{"formula": "CsKS2SeSi", "sg": "C2/m", "xc": "r2SCAN+rVV10 shifted to the HSE06 gap", "direct optical absorption onset E_onset at 1 μm⁻¹ [eV]": 4.00, "theoretical excess of the optical onset over the energy gap [eV]": 0.49, "direct optical absorption onset E_onset at 10 μm⁻¹ [eV]": 4.59, "direct absorption coefficient at 589 nm [per μm]": 0.00, "ideal solar cell efficiency for a 0.5 μm thick absorber with direct absorption only [%]": 0.1}
{"formula": "F4MnRa", "sg": "Cmc21", "xc": "r2SCAN+U shifted to the HSE06 gap", "direct optical absorption onset E_onset at 1 μm⁻¹ [eV]": 6.57, "theoretical excess of the optical onset over the energy gap [eV]": 1.59, "direct optical absorption onset E_onset at 10 μm⁻¹ [eV]": 7.48, "direct absorption coefficient at 589 nm [per μm]": 0.00, "ideal solar cell efficiency for a 0.5 μm thick absorber with direct absorption only [%]": 0.0}
{"formula": "C10H8N2Se", "sg": "P-1", "xc": "r2SCAN+rVV10 shifted to the HSE06 gap", "direct optical absorption onset E_onset at 1 μm⁻¹ [eV]": 4.00, "theoretical excess of the optical onset over the energy gap [eV]": 0.21, "direct optical absorption onset E_onset at 10 μm⁻¹ [eV]": 4.02, "direct absorption coefficient at 589 nm [per μm]": 0.00, "ideal solar cell efficiency for a 0.5 μm thick absorber with direct absorption only [%]": 0.0}
{"formula": "Bi2Cl6F3Rb3", "sg": "P-3m1", "xc": "r2SCAN shifted to the HSE06 gap + SOC", "direct optical absorption onset E_onset at 1 μm⁻¹ [eV]": 3.38, "theoretical excess of the optical onset over the energy gap [eV]": 0.05, "direct optical absorption onset E_onset at 10 μm⁻¹ [eV]": 3.74, "direct absorption coefficient at 589 nm [per μm]": 0.00, "ideal solar cell efficiency for a 0.5 μm thick absorber with direct absorption only [%]": 1.7}
{"formula": "F6GaLiNa2", "sg": "P21/c", "xc": "r2SCAN shifted to the HSE06 gap", "direct optical absorption onset E_onset at 1 μm⁻¹ [eV]": 9.15, "theoretical excess of the optical onset over the energy gap [eV]": 0.18, "direct optical absorption onset E_onset at 10 μm⁻¹ [eV]": 9.39, "direct absorption coefficient at 589 nm [per μm]": 0.00, "ideal solar cell efficiency for a 0.5 μm thick absorber with direct absorption only [%]": 0.0}
{"formula": "CrF6LiZn", "sg": "P-31c", "xc": "r2SCAN+U shifted to the HSE06 gap", "direct optical absorption onset E_onset at 1 μm⁻¹ [eV]": 5.86, "theoretical excess of the optical onset over the energy gap [eV]": 0.15, "direct optical absorption onset E_onset at 10 μm⁻¹ [eV]": 7.59, "direct absorption coefficient at 589 nm [per μm]": 0.00, "ideal solar cell efficiency for a 0.5 μm thick absorber with direct absorption only [%]": 0.0}
{"formula": "CrCs2F6I", "sg": "I4/mmm", "xc": "r2SCAN+U shifted to the HSE06 gap", "direct optical absorption onset E_onset at 1 μm⁻¹ [eV]": 3.43, "theoretical excess of the optical onset over the energy gap [eV]": 0.42, "direct optical absorption onset E_onset at 10 μm⁻¹ [eV]": 6.08, "direct absorption coefficient at 589 nm [per μm]": 0.00, "ideal solar cell efficiency for a 0.5 μm thick absorber with direct absorption only [%]": 0.8}
{"formula": "CaCrO12P3Ti", "sg": "R3c", "xc": "r2SCAN+U shifted to the HSE06 gap", "direct optical absorption onset E_onset at 1 μm⁻¹ [eV]": 3.95, "theoretical excess of the optical onset over the energy gap [eV]": 0.05, "direct optical absorption onset E_onset at 10 μm⁻¹ [eV]": 4.98, "direct absorption coefficient at 589 nm [per μm]": 0.00, "ideal solar cell efficiency for a 0.5 μm thick absorber with direct absorption only [%]": 0.0}
{"formula": "FLuS", "sg": "R-3m", "xc": "r2SCAN shifted to the HSE06 gap", "direct optical absorption onset E_onset at 1 μm⁻¹ [eV]": 4.32, "theoretical excess of the optical onset over the energy gap [eV]": 0.94, "direct optical absorption onset E_onset at 10 μm⁻¹ [eV]": 4.44, "direct absorption coefficient at 589 nm [per μm]": 0.00, "ideal solar cell efficiency for a 0.5 μm thick absorber with direct absorption only [%]": 0.0}
{"formula": "F6MgPa", "sg": "I4/m", "xc": "r2SCAN shifted to the HSE06 gap", "direct optical absorption onset E_onset at 1 μm⁻¹ [eV]": 5.95, "theoretical excess of the optical onset over the energy gap [eV]": 2.05, "direct optical absorption onset E_onset at 10 μm⁻¹ [eV]": 6.06, "direct absorption coefficient at 589 nm [per μm]": 0.00, "ideal solar cell efficiency for a 0.5 μm thick absorber with direct absorption only [%]": 0.0}
{"formula": "CdCl6InSc", "sg": "P312", "xc": "r2SCAN+rVV10 shifted to the HSE06 gap", "direct optical absorption onset E_onset at 1 μm⁻¹ [eV]": 3.61, "theoretical excess of the optical onset over the energy gap [eV]": 0.22, "direct optical absorption onset E_onset at 10 μm⁻¹ [eV]": 3.74, "direct absorption coefficient at 589 nm [per μm]": 0.00, "ideal solar cell efficiency for a 0.5 μm thick absorber with direct absorption only [%]": 0.9}
{"formula": "Cl4H4NTl", "sg": "I41/a", "xc": "r2SCAN+rVV10 shifted to the HSE06 gap", "direct optical absorption onset E_onset at 1 μm⁻¹ [eV]": 3.76, "theoretical excess of the optical onset over the energy gap [eV]": 0.04, "direct optical absorption onset E_onset at 10 μm⁻¹ [eV]": 4.12, "direct absorption coefficient at 589 nm [per μm]": 0.00, "ideal solar cell efficiency for a 0.5 μm thick absorber with direct absorption only [%]": 0.4}
{"formula": "dicalcium silicate", "sg": "P21/c", "xc": "r2SCAN shifted to the HSE06 gap", "direct optical absorption onset E_onset at 1 μm⁻¹ [eV]": 7.12, "theoretical excess of the optical onset over the energy gap [eV]": 0.61, "direct optical absorption onset E_onset at 10 μm⁻¹ [eV]": 7.69, "direct absorption coefficient at 589 nm [per μm]": 0.00, "ideal solar cell efficiency for a 0.5 μm thick absorber with direct absorption only [%]": 0.0}
{"formula": "LiAgGaF5", "sg": "C2/c", "xc": "r2SCAN shifted to the HSE06 gap", "direct optical absorption onset E_onset at 1 μm⁻¹ [eV]": 5.86, "theoretical excess of the optical onset over the energy gap [eV]": 1.22, "direct optical absorption onset E_onset at 10 μm⁻¹ [eV]": 7.95, "direct absorption coefficient at 589 nm [per μm]": 0.00, "ideal solar cell efficiency for a 0.5 μm thick absorber with direct absorption only [%]": 0.0}
{"formula": "B2K2S7", "sg": "C2/c", "xc": "r2SCAN shifted to the HSE06 gap", "direct optical absorption onset E_onset at 1 μm⁻¹ [eV]": 3.96, "theoretical excess of the optical onset over the energy gap [eV]": 0.23, "direct optical absorption onset E_onset at 10 μm⁻¹ [eV]": 4.41, "direct absorption coefficient at 589 nm [per μm]": 0.00, "ideal solar cell efficiency for a 0.5 μm thick absorber with direct absorption only [%]": 0.1}
{"formula": "Cm(OH)3", "sg": "P63/m", "xc": "r2SCAN shifted to the HSE06 gap", "direct optical absorption onset E_onset at 1 μm⁻¹ [eV]": 5.31, "theoretical excess of the optical onset over the energy gap [eV]": 0.43, "direct optical absorption onset E_onset at 10 μm⁻¹ [eV]": 6.29, "direct absorption coefficient at 589 nm [per μm]": 0.00, "ideal solar cell efficiency for a 0.5 μm thick absorber with direct absorption only [%]": 0.0}
{"formula": "CoF5Pu", "sg": "C2/c", "xc": "r2SCAN+U shifted to the HSE06 gap", "direct optical absorption onset E_onset at 1 μm⁻¹ [eV]": 4.51, "theoretical excess of the optical onset over the energy gap [eV]": 0.64, "direct optical absorption onset E_onset at 10 μm⁻¹ [eV]": 7.28, "direct absorption coefficient at 589 nm [per μm]": 0.00, "ideal solar cell efficiency for a 0.5 μm thick absorber with direct absorption only [%]": 0.0}
{"formula": "HLuOSe", "sg": "P21/m", "xc": "r2SCAN shifted to the HSE06 gap", "direct optical absorption onset E_onset at 1 μm⁻¹ [eV]": 3.99, "theoretical excess of the optical onset over the energy gap [eV]": 0.84, "direct optical absorption onset E_onset at 10 μm⁻¹ [eV]": 4.28, "direct absorption coefficient at 589 nm [per μm]": 0.00, "ideal solar cell efficiency for a 0.5 μm thick absorber with direct absorption only [%]": 0.0}
{"formula": "GaHo3S6", "sg": "Cmc21", "xc": "r2SCAN shifted to the HSE06 gap", "remark": "4f levels left out", "direct optical absorption onset E_onset at 1 μm⁻¹ [eV]": 3.31, "theoretical excess of the optical onset over the energy gap [eV]": 0.25, "direct optical absorption onset E_onset at 10 μm⁻¹ [eV]": 3.91, "direct absorption coefficient at 589 nm [per μm]": 0.00, "ideal solar cell efficiency for a 0.5 μm thick absorber with direct absorption only [%]": 2.2}
{"formula": "Cu2S2Sr", "sg": "I41/amd", "xc": "r2SCAN shifted to the HSE06 gap", "direct optical absorption onset E_onset at 1 μm⁻¹ [eV]": 3.08, "theoretical excess of the optical onset over the energy gap [eV]": 0.01, "direct optical absorption onset E_onset at 10 μm⁻¹ [eV]": 3.36, "direct absorption coefficient at 589 nm [per μm]": 0.00, "ideal solar cell efficiency for a 0.5 μm thick absorber with direct absorption only [%]": 3.6}
{"formula": "zirconium tetrachloride", "sg": "P2/c", "xc": "r2SCAN+rVV10 shifted to the HSE06 gap", "direct optical absorption onset E_onset at 1 μm⁻¹ [eV]": 4.89, "theoretical excess of the optical onset over the energy gap [eV]": 0.11, "direct optical absorption onset E_onset at 10 μm⁻¹ [eV]": 5.05, "direct absorption coefficient at 589 nm [per μm]": 0.00, "ideal solar cell efficiency for a 0.5 μm thick absorber with direct absorption only [%]": 0.0}
{"formula": "MoO3Y", "sg": "Pnma", "xc": "r2SCAN+U shifted to the HSE06 gap", "direct optical absorption onset E_onset at 1 μm⁻¹ [eV]": 3.16, "theoretical excess of the optical onset over the energy gap [eV]": 0.30, "direct optical absorption onset E_onset at 10 μm⁻¹ [eV]": 3.50, "direct absorption coefficient at 589 nm [per μm]": 0.00, "ideal solar cell efficiency for a 0.5 μm thick absorber with direct absorption only [%]": 3.6}
{"formula": "NaO5TiU", "sg": "C2/c", "xc": "r2SCAN+U shifted to the HSE06 gap", "direct optical absorption onset E_onset at 1 μm⁻¹ [eV]": 5.22, "theoretical excess of the optical onset over the energy gap [eV]": 1.36, "direct optical absorption onset E_onset at 10 μm⁻¹ [eV]": 5.41, "direct absorption coefficient at 589 nm [per μm]": 0.00, "ideal solar cell efficiency for a 0.5 μm thick absorber with direct absorption only [%]": 0.0}
{"formula": "Na3Sr2UO6", "sg": "C2/m", "xc": "r2SCAN+U shifted to the HSE06 gap", "direct optical absorption onset E_onset at 1 μm⁻¹ [eV]": 4.21, "theoretical excess of the optical onset over the energy gap [eV]": 0.23, "direct optical absorption onset E_onset at 10 μm⁻¹ [eV]": 5.82, "direct absorption coefficient at 589 nm [per μm]": 0.00, "ideal solar cell efficiency for a 0.5 μm thick absorber with direct absorption only [%]": 0.0}